{"compound": "vitreous La2Si2O7", "system": "reaction Si-O + H2S → Si-SH + H-O of one molecule with one Si-O bond, scission of a representative 1.66 Å bond, with 4 O around the attacked silicon and 2 Si subtending 118° at the leaving oxygen", "method": "r²SCAN+rVV10", "remark": "barely checked against measurements; a learned potential made the glass; other bonds change too; probably about 0.2 eV too low, to judge by coupled cluster on molecules; the search is unsure in glasses with a metal; the highest of 2 saddles; a higher saddle may lie on the way", "saddle-point energy (isolated molecule + pristine glass taken as zero) [eV]": 2.42}
{"compound": "amorphous GeSe", "system": "reaction Ge-Se + NH3 → Ge-NH2 + H-Se of one molecule with one Ge-Se bond, at one 2.4 Å bond picked as typical, with the attacked Ge bonded to 2 Se and 2 Ge, and the leaving Se to 2 Ge at an angle of 94° to the bond", "method": "PBE0-D3(BJ) on r²SCAN+rVV10 geometries", "remark": "barely checked against measurements; a learned potential made the glass; other bonds change too; probably about 0.2 eV too low, to judge by coupled cluster on molecules; a higher saddle may lie on the way", "saddle-point energy (isolated molecule + pristine glass taken as zero) [eV]": 1.72, "transition-state energy above the molecule's lowest state beside the bond [eV]": 1.63}
{"compound": "SiO2 (amorphous, densified)", "system": "reaction Si-O + H2 → Si-H + H-O of one molecule with one Si-O bond, scission of a representative 1.63 Å bond, with 4 O around the attacked silicon and 2 Si subtending 131° at the leaving oxygen", "method": "r²SCAN on r²SCAN+rVV10 geometries", "remark": "barely checked against measurements; the glass is a bond-switching model; probably about 0.2 eV too low, to judge by coupled cluster on molecules; a higher saddle may lie on the way", "saddle-point energy (isolated molecule + pristine glass taken as zero) [eV]": 2.77, "transition-state energy above the molecule's lowest state beside the bond [eV]": 2.70}
{"compound": "amorphous SiOCN with 11 at.% H (Si40O40N18C10H14 model)", "system": "reaction Si-N + H2S → Si-SH + H-N of one molecule with one Si-N bond, at one Si–N bond taken as typical, 1.74 Å long and at 107° and 139° to the leaving atom's other bonds, attacked Si coordinated to 3 O and 1 N, leaving N to 1 H and 2 Si", "method": "r²SCAN+rVV10", "remark": "barely checked against measurements; the glass is a bond-switching model; probably about 0.2 eV too low, to judge by coupled cluster on molecules; the attacked bond doesn't fully break", "saddle-point energy (isolated molecule + pristine glass taken as zero) [eV]": 2.19, "transition-state energy above the molecule's lowest state beside the bond [eV]": 2.62}